Q: What does scalar-relativistic PBE0 give for a pair of neutral C and Pb atoms in vacuum (lowest electronic state found, relative to the separated-atom limit) (remark: not checked against measurements; lacks spin-orbit coupling, which matters here)?
A: The interaction energy (1.4 Å apart) is 7.120 eV, the interaction energy (1.5 Å apart) is 3.241 eV, the interaction energy (1.6 Å apart) is 0.860 eV, the interaction energy (1.8 Å apart) is -1.947 eV and the interaction energy (2 Å apart) is -2.820 eV.